Calculated properties

1. SrPtS2O [Cmcm]: HSE06 calculated smallest direct gap 1.573 eV
2. Mn-Co-Ni compound MnCo₂Ni₅ [#65]: PBEsol lattice constant a 4.897 Å, lattice constant b 7.045 Å, lattice constant c 4.904 Å, density 9.152 g/cm³, mean distance to the nearest neighbour 2.438 Å
3. Ba-Mg compound Ba₅Mg [#65]: PET-OMat-S (machine-learned potential) lowest optical phonon at the zone centre (negative if imaginary) 15.47 cm⁻¹
4. barium scandium gold selenide (BaScAuSe₃) [#11]: PBEsol formation energy -1.42 eV/atom
5. SrCdSCl2 [P2/m]: rVV10 electron effective mass 0.24 m_e
6. MgZn4SSe4 [I-4m2]: GAM electron effective mass 0.14 m_e
7. Ca-Ag-Sn compound CaAg₆Sn₂ [#123]: r2SCAN formation energy -0.14 eV/atom
8. CdSiN2 [I-42d], +1.2% biaxial strain in the (001) plane: HSE06+BSE refractive index at 589 nm with excitons 2.397
9. Lu₄Sb₃Se [#25]: PET-OMat-S (machine-learned potential) formation energy -1.12 eV/atom
10. BaAg2MnS4 [I222]: MS1 density of states within about 0.2 eV of the Fermi level 0.333 states/eV per atom, spin polarisation near the Fermi level 75.75 %, largest spin moment on one atom 3.220 μB
11. lithium zinc phosphide (Li₄ZnP₂) [#166]: r2SCAN formation energy -0.68 eV/atom
12. TaSi₇C₃Ge₅ [#160]: PET-MAD-S 1.6 (machine-learned potential) volume 17.2 Å³/atom
13. cesium rubidium gold selenide (CsRbAu₆Se₄) [#8]: r2SCAN density 9.217 g/cm³, mean distance to the nearest neighbour 2.677 Å, lattice constant a 17.90 Å, lattice constant b 3.842 Å, lattice constant c 9.294 Å, β of the conventional cell 104.7 °
14. CaY₂Au₂AgIn₃ [#44]: PBEsol volume 22.4 Å³/atom
15. ordered Sn₀.₆₂₅Si₀.₃₇₅ [#115], +1.12% shear strain between [110] and [001]: LDA density of states within about 0.2 eV of the Fermi level 0.111 states/eV per atom
16. Ti-Zn-In compound TiZnIn [#194]: HSE12s calculated band gap 0.00 eV